r2SCAN molecular dynamics predicts that the recoil ejection of HfBr2 from the surface of originally bare monoclinic HfO₂(-111) on which O has been replaced by 2 Br at 3.1 per nm² (one trajectory at a recoil energy of 30.62 eV, collective outward-normal kick to HfBr₂ including bridging ligands, 4 Hf-O and 3 Br-Hf surface bonds, Hf 2.50 Å below the highest atom, 1.31 nm² cell, 0 K, departing species defined as the kicked atoms and any ligands hanging on them, excluding any that split off) has a M_frag (atomic spheres) at 13.89 fs of 0.00 Bohr magnetons, a M_frag (atomic spheres) at 25.18 fs of 0.00 Bohr magnetons, a M_frag (atomic spheres) at 39.43 fs of 0.00 Bohr magnetons, a M_frag (atomic spheres) at 54.51 fs of 0.00 Bohr magnetons, a M_frag (atomic spheres) at 70.46 fs of 0.00 Bohr magnetons and a M_frag (atomic spheres) at 90.18 fs of 0.00 Bohr magnetons.